First-principles data

BEEF-vdW on rev-vdW-DF2 geometries run on pristine (100) facet of Cu, ordered monolayer of the phosphonic acid C8H19O3P (R-PO(OH)2 → RPO3* + H2, R = octyl), 4.51 × 10¹⁴ molecules/cm², 2 per cell (remark: not checked against measurements) finished: reaction energy per molecule (from the uncoated surface and the gas, negative if favourable) = -1.01 eV, work function of the uncoated surface = 4.73 eV
r2SCAN+rVV10 run on (001)-oriented SrVO3/P4mm-BaTiO3/SrVO3 heterostructure with VO2-terminated electrodes under short-circuit boundary conditions, 17 cation planes thick, ending in BaO, cubic perovskite SrVO3 strained to fit the film, abrupt single-domain model, planes counted from the interface that the polarization points away from (remark: not checked against measurements) finished: density of states at the Fermi level in cation plane 7 = 4.1e-06 per eV per cation, density of states at the Fermi level in cation plane 8 = 5.3e-05 per eV per cation, density of states at the Fermi level in cation plane 9 = 4e-06 per eV per cation, density of states at the Fermi level in cation plane 10 = 0.00060 per eV per cation, density of states at the Fermi level in cation plane 11 = 3.5e-05 per eV per cation, density of states at the Fermi level in cation plane 12 = 0.0059 per eV per cation
scalar-relativistic Hartree-Fock run on neutral K atom interacting with a neutral Hg atom in vacuum, most stable electronic state found, E = 0 for the dissociated atoms (remark: not checked against measurements) finished: interaction energy (1.3 Å apart) = 55.00 eV, interaction energy (1.4 Å apart) = 38.83 eV, interaction energy (1.5 Å apart) = 27.83 eV, interaction energy (1.6 Å apart) = 20.26 eV, interaction energy (1.8 Å apart) = 11.22 eV, interaction energy (2 Å apart) = 6.475 eV
r2SCAN run on amorphous InGaZnO4 of low density (5.53 g/cm³), Ga atom (with a share of the trapped electrons; neighbours O at 1.88, 1.91 and 1.93 Å; nearest metal In at 2.62 Å; 3.0 Å from the defect) at interstitial H (charge -1; as a hydroxyl; nearest metals Ga at 2.6 Å, Ga at 2.7 Å, Zn at 2.8 Å, In at 2.9 Å and In at 3.0 Å) (remark: not checked against measurements; a learned potential made the glass; metals trap two of the electrons, and in HSE06 such forms are almost never as stable as charge +1; includes a lasting rearrangement of the glass; without the cell's charged background, about 0.2 eV higher per unit of positive charge; with the core hole its sign may differ) finished: initial-state Ga 1s binding-energy shift (relative to its element's mean in the defect-free film) = 0.14 eV, initial-state Ga 1s binding-energy shift (relative to the same atom without the defect) = 0.49 eV
r2SCAN run on C at the asymmetric 33.6° grain boundary (-2 -13 5)/(-3 -3 2) (Σ33) in bcc Mo, most stable arrangement found, 5.73 solute atoms per nm² (remark: a lower structure may exist) finished: shortest C-Mo distance = 2.02 Å, mean Bader charge of the C solute atoms = -1.52 e, mean Voronoi volume of the C solute atoms = 10.1 Å³
rev-vdW-DF2 run on Al(CH3)* → Al* + CH3* on the Al/Ni-terminated NiAl(110) surface (remark: this method missed its lab check) finished: activation barrier from the adsorbed reactant = 1.47 eV
HSE06 run on adatom of Au on free-standing puckered monolayer GeSe (remark: not checked against measurements) finished: formation energy when neutral (from fcc Au) = 1.56 eV
r2SCAN+rVV10 run on Na adatom on free-standing 1L 1H-MoS2 with a MoS6 nanopore (one Mo and all six S bonded to it absent) (remark: this method missed its lab check; the empty opening is metastable) finished: binding energy (at its deepest site, against the free atom, positive if bound) = 3.17 eV, energy relative to the free atom (at the transition state for passing through) = -2.66 eV, energy relative to bulk Na (at its deepest site) = -2.04 eV, energy relative to bulk Na (at the transition state for passing through) = -1.53 eV, energy relative to an adatom on the pristine sheet (at its deepest site) = -1.68 eV, energy relative to an adatom on the pristine sheet (at the transition state for passing through) = -1.17 eV
r2SCAN run on amorphous In-Ga-Zn-O (In:Ga:Zn = 2:1:3), O atom (neighbours Ga at 1.83 Å (which has 3 O), Zn at 2.00 Å (5 O), Ga at 2.10 Å (5 O), Zn at 2.15 Å (5 O); 3.43 Å from the defect) at an O vacancy (charge +1; the missing O was bonded to 1 In, 1 Ga and 1 Zn; nearest metals Ga at 2.0 Å, Zn at 2.2 Å, In at 2.3 Å, In at 2.9 Å and Zn at 3.2 Å) (remark: not checked against measurements; a learned potential made the glass; this form is never the stable one in HSE06) finished: isotropic ¹⁷O hyperfine coupling = -19.0 MHz, principal ¹⁷O hyperfine value (smallest in size) = -9.0 MHz, principal ¹⁷O hyperfine value (middle in size) = -9.1 MHz, principal ¹⁷O hyperfine value (largest in size) = -39.0 MHz
PBEsol ΔSCF on r2SCAN+rVV10 geometries run on fluorinated wurtzite ZnO(10-10), with 11.9 F per nm², surface Zn atom (bonded to 3 F and O, and to Cl of the adsorbate; 1.4 Å below the adsorbate-free surface's top heavy atom; Zn-F 1.94 to 2.03 Å, Zn-O 2.09 Å, Zn-adsorbate Cl 2.45 Å) beside reacted HfCl4 (split into Cl3Hf (on F, O and Zn) and Cl (on Zn)), coverage 0.75 per nm² (remark: its lab check passed, but had no case like this; the surface is metastable, as it has a lower form; its calibration, in a metal, may not carry over; other products may be lower) finished: core-level Zn 2p3/2 binding energy (from the vacuum level of the adsorbate-free surface, calibrated to one measured line) = 1028.05 eV
optB86b-vdW on r2SCAN geometries run on TiN (Fm-3m), Ag diffusion by exchange with a vacancy, substituting for Ti, as a complex with a vacant Ti site (remark: the same calculation in r2SCAN missed its lab check) finished: activation energy of diffusion at a fixed vacancy concentration = 3.34 eV
r2SCAN ΔSCF on r2SCAN+rVV10 geometries run on clean, distorted cubic TaN(100) surface, surface Ta atom (bonded to 5 N, and to N of the adsorbate; 0.6 Å below the adsorbate-free surface's top heavy atom) beside intact adsorbed SiMe3(NMe2), adsorbed at an areal density of 0.65/nm² (remark: its lab check passed, but had no case like this; the thin slab distorts; the surface is metastable, as it has a lower form; the slab is probably too thin, so it may be 0.4 eV off; at best metastable, as a reacted form is lower) finished: core-level Ta 4f7/2 binding-energy shift (relative to the substrate's own line) = 0.01 eV, initial-state part of the Ta 4f7/2 shift (relative to the substrate's own line) = -0.03 eV, final-state (screening) part of the Ta 4f7/2 shift (relative to the substrate's own line) = 0.04 eV
PBEsol run on bcc Nb, vacancy-mediated Mn diffusion on the Nb sublattice, path: the lowest for long-range travel (remark: this method makes the host too soft in shear; an unconfirmed saddle; this method missed its lab check) finished: migration barrier at a hydrostatic volume change of -1.5% = 1.467 eV, migration barrier at a hydrostatic volume change of +1.5% = 1.323 eV, migration barrier at -2% biaxial strain in the (110) plane in the most favourable orientation = 1.365 eV, migration barrier at +2% biaxial strain in the (110) plane in the most favourable orientation = 1.317 eV, migration barrier at -1% strain under uniaxial stress along [100] in the most favourable orientation = 1.406 eV, migration barrier at +1% strain under uniaxial stress along [100] in the most favourable orientation = 1.383 eV
r2SCAN+rVV10//rev-vdW-DF2 run on O/C54-TiSi2(111) adlayer system with atomic O on the Si termination, supercell area of 1.36 nm² (remark: not checked against measurements; the surface itself rearranges; may be far too high, as forms that rebuild the surface were set aside) finished: mean formation energy per adsorbate (17.6 per nm², against O2(g)) = -4.06 eV
r2SCAN run on C at the Rh(111)/TiN(111) coincidence interface with N-terminated TiN, A = 1.00 nm² per solute, coincidence lattice of 16:13 surface meshes, azimuthal rotation 13.9°, TiN strained by -0.4% and -0.4% (remark: this method missed its lab check; an idealized interface, with no sites tried inside the TiN; the host has moments that may be an artifact) finished: Rice-Wang change in the work of separation per solute atom (negative if embrittling) (solute on the TiN fracture surface) = -0.07 eV, change in the work of separation per area (solute on the TiN fracture surface) = -0.01 J/m²
B2GP-PLYP-D3(BJ)//ωB97X-D3(BJ) run on gas-phase dissociative ionization e⁻ + TaEtCl3 → TaCl3⁺ + C2H5 + 2 e⁻ (remark: not checked against measurements) finished: thermochemical threshold energy at 0 K = 10.25 eV